First-principles data

Formula & System & Method & Remark & Result \\
\hline
amorphous HfO2 at an OH density of 6.7 per nm² with adsorbed Ru(chd)(CO)2*, formed by loss of CO from Ru(chd)(CO)3 & reaction Ru(chd)(CO)2* + H2 → RuH(CO)2(chd·H)* (and then RuC8H10O2 leaves to the gas), 1.19 nm² cell, gas at 10 Pa & transition-state theory on optB88-vdW//r2SCAN+rVV10 & not checked against measurements; a higher saddle may lie on the way; a lower path may exist; an upper limit; one patch of a glass that a learned potential made & common logarithm of the net per-site reaction rate in s⁻¹ at 150 °C, competition from other reactions ignored -4.2; common logarithm of the net per-site reaction rate in s⁻¹ at 250 °C, competition from other reactions ignored -2.6; common logarithm of the net per-site reaction rate in s⁻¹ at 350 °C, competition from other reactions ignored -1.5; common logarithm of the net per-site reaction rate in s⁻¹ at 450 °C, competition from other reactions ignored -0.7 \\
bare W(110) & reaction [C4H9S]* + AlMe2(OiPr) → Me* + [C4H9S]AlMe(OiPr) (AlMe2(OiPr) = isopropoxodimethylaluminium) at a full inhibitor layer of butanethiol (bound by BuSH → C4H9S* + ½ H2; 6.1 per nm²), 1.48 nm² cell, gas at 10 Pa & transition-state theory on optB88-vdW//r2SCAN+rVV10 & not checked against measurements; an inhibitor lifts off the surface, over an unknown barrier; from a constrained structure, not a true saddle; the final products' energy is unknown; with estimated vibrations & common logarithm of the net per-site reaction rate in s⁻¹ at 150 °C, competition from other reactions ignored -39.3; common logarithm of the net per-site reaction rate in s⁻¹ at 250 °C, competition from other reactions ignored -32.3; common logarithm of the net per-site reaction rate in s⁻¹ at 350 °C, competition from other reactions ignored -27.6 \\
H/Si(110) (1 H on each first-layer Si) & reaction Si-H* + Hf(MeCp)2Me(OMe) → Si-Hf(MeCp)2Me* + MeOH (Hf(MeCp)2Me(OMe) = methoxo(methyl)bis(methylcyclopentadienyl)hafnium), 1.25 nm² cell, gas at 10 Pa & transition-state theory on HSE06-D3(BJ)//r2SCAN+rVV10 & r2SCAN+rVV10 missed its lab check on sticking probabilities; a lower path may exist; the saddle may be that of another motion; with estimated vibrations & common logarithm of the net per-site reaction rate in s⁻¹ at 150 °C, competition from other reactions ignored -19.4; common logarithm of the net per-site reaction rate in s⁻¹ at 250 °C, competition from other reactions ignored -16.2; common logarithm of the net per-site reaction rate in s⁻¹ at 350 °C, competition from other reactions ignored -14.0; common logarithm of the net per-site reaction rate in s⁻¹ at 450 °C, competition from other reactions ignored -12.3 \\
methylated amorphous SiO2 (a model of SiOCH), with 2.8 Si-CH3 and 1.4 OH per nm², carrying the product of Mo(CO)6 → Mo(CO)5* + CO & reaction Mo(CO)5* + H2 → Mo(CO)5(H2) (which leaves the surface), 1.45 nm² cell, gas at 10 Pa & transition-state theory on ωB97M-V//r2SCAN+rVV10 & not checked against measurements; one patch of a glass that a learned potential made; the slab may have a lower form & common logarithm of the net per-site reaction rate in s⁻¹ at 150 °C, competition from other reactions ignored -1.1; common logarithm of the net per-site reaction rate in s⁻¹ at 250 °C, competition from other reactions ignored -0.1; common logarithm of the net per-site reaction rate in s⁻¹ at 350 °C, competition from other reactions ignored 0.6; common logarithm of the net per-site reaction rate in s⁻¹ at 450 °C, competition from other reactions ignored 1.2 \\
clean Cu(111) surface & reaction Co(CO)3(NO) → Co(CO)2(NO)* + CO* at a full inhibitor layer of aniline (bound by aniline → C6H6N* + ½ H2; 5.4 per nm²), 1.48 nm² cell, gas at 10 Pa & transition-state theory on optB88-vdW//r2SCAN+rVV10 & not checked against measurements; a surface atom is drawn up, over an unknown barrier; an unconfirmed saddle; the product can fall back, so it assumes a further step that takes 1 s; with estimated vibrations & common logarithm of the net per-site reaction rate in s⁻¹ at 150 °C, competition from other reactions ignored -33.8; common logarithm of the net per-site reaction rate in s⁻¹ at 250 °C, competition from other reactions ignored -29.8; common logarithm of the net per-site reaction rate in s⁻¹ at 350 °C, competition from other reactions ignored -27.1 \\
amorphous WO3 with 4.1 OH per nm² (a model of tungsten's native oxide), carrying the product of O-H* + Ru(acac)3 → O-Ru(acac)2* + Hacac & reaction Ru(acac)2* + H2 → RuH(acac)* + Hacac, 1.46 nm² cell, gas at 10 Pa & transition-state theory on HSE06-D3(BJ)//r2SCAN+rVV10 & not checked against measurements; an approximate top, which may be no true saddle; an unconfirmed saddle; one patch of a glass that a learned potential made; the precursor's own reaction is doubtful; with estimated vibrations & common logarithm of the net per-site reaction rate in s⁻¹ at 150 °C, competition from other reactions ignored -12.3; common logarithm of the net per-site reaction rate in s⁻¹ at 250 °C, competition from other reactions ignored -9.3; common logarithm of the net per-site reaction rate in s⁻¹ at 350 °C, competition from other reactions ignored -7.3; common logarithm of the net per-site reaction rate in s⁻¹ at 450 °C, competition from other reactions ignored -5.8 \\
bare Ru(0001) & reaction Hf(MeCp)2Me2 → Hf(MeCp)Me2* + MeCp* (Hf(MeCp)2Me2 = dimethylbis(methylcyclopentadienyl)hafnium) at a full inhibitor layer of butanethiol (bound by BuSH → C4H9S* + ½ H2; 5.7 per nm²), less one molecule per cell,, 1.57 nm² cell, gas at 10 Pa & transition-state theory on rev-vdW-DF2//r2SCAN+rVV10 & not checked against measurements; from a constrained structure, not a true saddle; the final products' energy is unknown; with estimated vibrations & common logarithm of the net per-site reaction rate in s⁻¹ at 150 °C, competition from other reactions ignored -62.8; common logarithm of the net per-site reaction rate in s⁻¹ at 250 °C, competition from other reactions ignored -51.3; common logarithm of the net per-site reaction rate in s⁻¹ at 350 °C, competition from other reactions ignored -43.5 \\
bare C54-TiSi2(001) slab & reaction Hf(NMe2)4 → C8H23HfN4* + H* (by C-H scission; Hf(NMe2)4 = tetrakis(dimethylamido)hafnium) at a full inhibitor layer of acetic acid (bound by AcOH → C2H3O2* + H*; 3.2 per nm²), less one molecule per cell,, 1.57 nm² cell, gas at 10 Pa & transition-state theory on rev-vdW-DF2//r2SCAN+rVV10 & not checked against measurements; assumes that the H is carried off; the slab has a lower form; with estimated vibrations & common logarithm of the net per-site reaction rate in s⁻¹ at 150 °C, competition from other reactions ignored -4.2; common logarithm of the net per-site reaction rate in s⁻¹ at 250 °C, competition from other reactions ignored -2.6; common logarithm of the net per-site reaction rate in s⁻¹ at 350 °C, competition from other reactions ignored -3.3 \\
amorphous Al2O3 with 7.2 OH/nm² & reaction O-[C3H9Si]* + InMe3 → O-InMe2* + [C3H9Si]Me (InMe3 = trimethylindium) at a full inhibitor layer of (dimethylamino)trimethylsilane (bound by SiMe3(NMe2) + H* → SiC3H9* + C2H7N; 2.7 per nm²), less one molecule per cell,, 1.11 nm² cell, gas at 10 Pa & transition-state theory on r2SCAN+rVV10 & not checked against measurements; one patch of a glass that a learned potential made; the slab has a lower form; with estimated vibrations & common logarithm of the net per-site reaction rate in s⁻¹ at 150 °C, competition from other reactions ignored -28.4; common logarithm of the net per-site reaction rate in s⁻¹ at 250 °C, competition from other reactions ignored -23.4; common logarithm of the net per-site reaction rate in s⁻¹ at 350 °C, competition from other reactions ignored -20.0 \\
model Ru native oxide: disordered RuO2 overlayer on Ru(0001), 3.8 OH per nm² & reaction O-H* + Hf(NMe2)4 → O-Hf(NMe2)3* + HNMe2 (Hf(NMe2)4 = tetrakis(dimethylamido)hafnium) at a full inhibitor layer of pyridine (bound by pyridine → pyridine*; 1.9 per nm²), 1.57 nm² cell, gas at 10 Pa & transition-state theory on r2SCAN+rVV10 & not checked against measurements; one patch of a glass that a learned potential made; the reference layer relaxed to a lower form; with estimated vibrations & common logarithm of the net per-site reaction rate in s⁻¹ at 150 °C, competition from other reactions ignored 4.1; common logarithm of the net per-site reaction rate in s⁻¹ at 250 °C, competition from other reactions ignored 4.1; common logarithm of the net per-site reaction rate in s⁻¹ at 350 °C, competition from other reactions ignored 4.0 \\
Si0.5Ge0.5(100) with OH on the Si end and H on the Ge end of each dimer, placed on alternate sides of the row & reaction O-H* + HfCl4 → O-HfCl3* + HCl at a full inhibitor layer of (dimethylamino)trimethylsilane (bound by SiMe3(NMe2) + H* → SiC3H9* + C2H7N; 3.3 per nm²), less one molecule per cell,, 1.22 nm² cell, gas at 10 Pa & transition-state theory on optB88-vdW//r2SCAN+rVV10 & not checked against measurements; one random arrangement of the alloy; with estimated vibrations & common logarithm of the net per-site reaction rate in s⁻¹ at 150 °C, competition from other reactions ignored 3.8; common logarithm of the net per-site reaction rate in s⁻¹ at 250 °C, competition from other reactions ignored 3.2; common logarithm of the net per-site reaction rate in s⁻¹ at 350 °C, competition from other reactions ignored 2.6 \\
bare CoSi2(111), ending in a Si-Co-Si trilayer & reaction aniline → NHPh* + H* (by N-H scission), 1.10 nm² cell, gas at 10 Pa & transition-state theory on rev-vdW-DF2//r2SCAN+rVV10 & this method missed its lab check on sticking probabilities; assumes that the H is carried off; with estimated vibrations & common logarithm of the net per-site reaction rate in s⁻¹ at 150 °C, competition from other reactions ignored 2.1; common logarithm of the net per-site reaction rate in s⁻¹ at 250 °C, competition from other reactions ignored 1.6; common logarithm of the net per-site reaction rate in s⁻¹ at 350 °C, competition from other reactions ignored 1.3; common logarithm of the net per-site reaction rate in s⁻¹ at 450 °C, competition from other reactions ignored 1.1 \\